Task: estimate the hybrid DFT (HSE06) result for tetragonal Pt<sub>5</sub>Mg<sub>2</sub>AsP (P4mm, tetragonal) (remark: doubtful: it includes the strain energy of another functional's geometry).
Answer: excess enthalpy over a mechanical mixture of P4/mmm Mg<sub>2</sub>Pt<sub>5</sub>P<sub>2</sub> and P4/mmm Mg<sub>2</sub>Pt<sub>5</sub>As<sub>2</sub> 3.003 meV atom⁻¹